Q: What does LDA give for ordered Zr0.5Ti0.5S (space group P4mm)?
A: The density of states within about 0.2 eV of the Fermi level is 0.773 states/eV per atom and the mean Fermi velocity is 4.182 10⁵ m/s.

Q: What does LDA give for a (001) film of Si (about 10 Å thick, with Pb for the outermost Si) (remark: doubtful)?
A: The density of states within about 0.2 eV of the Fermi level is 0.332 states/eV per atom.

Q: What does r2SCAN+SOC give for the (11-20) surface of lithium magnesium mercury germanide (Li4MgHg2Ge) (space group R3m) (9.1 Å slab)?
A: The density of states within about 0.2 eV of the Fermi level is 0.230 states/eV per atom.

Task: estimate the PBEsol result for EuIn2Bi2 intermetallic (space group P-3m1) (remark: doubtful).
Answer: density of states within about 0.2 eV of the Fermi level 0.533 states/eV per atom and spin polarisation near the Fermi level 36.98 %

Task: estimate the PBE result for the (111) surface of cesium hexachloroiridate(IV) (space group Fm-3m) (17.5 Å slab).
Answer: density of states within about 0.2 eV of the Fermi level 0.760 states/eV per atom, spin polarisation near the Fermi level -86.26 % and largest spin moment on one atom 0.561 μB

Task: estimate the PBE result for the (010) surface of ordered Mg1.5Zn0.5In (space group P-62m) (14.9 Å slab).
Answer: density of states within about 0.2 eV of the Fermi level 0.405 states/eV per atom

Task: estimate the LDA result for tantalum niobium carbide (Ta2NbC3) (space group Immm).
Answer: density of states within about 0.2 eV of the Fermi level 0.326 states/eV per atom

Q: What does r²SCAN give for the (110) surface of B2 AlRu (space group Pm-3m) (8.5 Å film)?
A: The density of states within about 0.2 eV of the Fermi level is 0.821 states/eV per atom.

Task: estimate the PBE+D3(BJ) result for a sheet of LuLaTe6 (space group Amm2) (2 layers).
Answer: density of states within about 0.2 eV of the Fermi level 0.242 states/eV per atom

Q: What does PBEsol give for the (110) surface of RuFe2Ni3 intermetallic (space group P4/mmm) (5.3 Å slab)?
A: The density of states within about 0.2 eV of the Fermi level is 1.099 states/eV per atom, the spin polarisation near the Fermi level is -33.50 % and the largest spin moment on one atom is 2.933 μB.

Q: What does PBEsol give for ZnAl2 intermetallic (space group Immm)?
A: The density of states within about 0.2 eV of the Fermi level is 0.373 states/eV per atom.

Task: estimate the PBEsol result for molybdenum tetraboride (space group Immm).
Answer: density of states within about 0.2 eV of the Fermi level 0.080 states/eV per atom

Task: estimate the PBE result for a (10-10)-oriented slab of tantalum nitride (~8 Å thick, outermost Ta replaced by V).
Answer: density of states within about 0.2 eV of the Fermi level 0.617 states/eV per atom, spin polarisation near the Fermi level 51.86 % and largest spin moment on one atom 1.203 μB

Q: What does PBE give for TaMo intermetallic (space group Cmmm)?
A: The density of states within about 0.2 eV of the Fermi level is 0.676 states/eV per atom and the mean Fermi velocity is 6.907 10⁵ m/s.

Task: estimate the LDA result for a (100)-oriented slab of ordered W0.5Mo0.5Si2 (~8 Å slab cut parallel to {001} of the tetragonal parent structure, with As occupying the outermost Si sites).
Answer: density of states within about 0.2 eV of the Fermi level 0.742 states/eV per atom

Task: estimate the r²SCAN result for the (10-10) surface of ordered Hf0.5Ti0.5C (space group R-3m) (5.5 Å slab).
Answer: density of states within about 0.2 eV of the Fermi level 0.614 states/eV per atom

Task: estimate the RPBE result for VNbO4 (space group Imm2).
Answer: density of states within about 0.2 eV of the Fermi level 0.173 states/eV per atom, spin polarisation near the Fermi level 82.31 % and largest spin moment on one atom 1.582 μB

Task: estimate the r²SCAN result for Hf2Pd intermetallic (space group I4/mmm) (remark: doubtful: the run may have ended in a false, metastable or unconverged electronic or spin state).
Answer: density of states within about 0.2 eV of the Fermi level 1.516 states/eV per atom and mean Fermi velocity 2.630 10⁵ m/s

Task: estimate the PBE result for Mn2SiGe (space group P21).
Answer: density of states within about 0.2 eV of the Fermi level 0.688 states/eV per atom, spin polarisation near the Fermi level -42.94 % and largest spin moment on one atom 1.123 μB

Q: What does PBEsol give for a (110) film of Fe (about 10 Å thick, with Co for the outermost Fe)?
A: The density of states within about 0.2 eV of the Fermi level is 0.956 states/eV per atom, the spin polarisation near the Fermi level is -47.86 % and the largest spin moment on one atom is 2.541 μB.

Q: What does r²SCAN give for the (010) surface of NiAuSn8 intermetallic (space group C222) (17.5 Å slab) (remark: doubtful)?
A: The density of states within about 0.2 eV of the Fermi level is 0.410 states/eV per atom.

Task: estimate the r²SCAN result for a (100)-oriented slab of Fe2Ni3 intermetallic (around 7 Å thick, {211} surface in the parent cubic setting).
Answer: density of states within about 0.2 eV of the Fermi level 0.950 states/eV per atom, spin polarisation near the Fermi level -68.54 % and largest spin moment on one atom 3.122 μB

Q: What does PBE give for the (10-10) surface of PdCo2 intermetallic (space group P63/mmc) (7.2 Å slab)?
A: The density of states within about 0.2 eV of the Fermi level is 1.424 states/eV per atom, the spin polarisation near the Fermi level is -80.27 % and the largest spin moment on one atom is 2.041 μB.

Task: estimate the PBE result for the (0001) surface of Ag3Cd (space group P63/mmc) (7.1 Å film).
Answer: density of states within about 0.2 eV of the Fermi level 0.310 states/eV per atom

Q: What does rev-vdW-DF2 give for magnesium copper arsenide (MgCuAs) (space group P4/nmm)?
A: The density of states within about 0.2 eV of the Fermi level is 0.061 states/eV per atom.

Task: estimate the PBE+D3 result for the (100) surface of CaGa3Si (space group I4mm) (9.0 Å film).
Answer: density of states within about 0.2 eV of the Fermi level 0.282 states/eV per atom

Q: What does PBE+D3(BJ) give for a sheet of TiSnSSe3 (space group Pm) (1 layer)?
A: The density of states within about 0.2 eV of the Fermi level is 0.207 states/eV per atom.

Task: estimate the PBE result for LaNiBP (space group P4/nmm).
Answer: density of states within about 0.2 eV of the Fermi level 0.346 states/eV per atom

Task: estimate the PBE result for the (100) surface of cobalt cadmium arsenide (CoCdAs) (space group P4/nmm) (8.0 Å slab).
Answer: density of states within about 0.2 eV of the Fermi level 0.597 states/eV per atom and largest spin moment on one atom 0.000 μB

Task: estimate the PBE result for the (110) surface of PtNiSi2 (space group P4mm) (6.9 Å film) (remark: doubtful).
Answer: density of states within about 0.2 eV of the Fermi level 0.248 states/eV per atom

Task: estimate the PBEsol result for the (100) surface of neodymium rhodium silicide (NdRh2Si2) (space group I4/mmm) (4.1 Å slab) (remark: doubtful).
Answer: density of states within about 0.2 eV of the Fermi level 0.717 states/eV per atom

Q: What does PBE give for the (001) surface of MoSi2-type Au2Al (17.5 Å slab)?
A: The density of states within about 0.2 eV of the Fermi level is 0.255 states/eV per atom.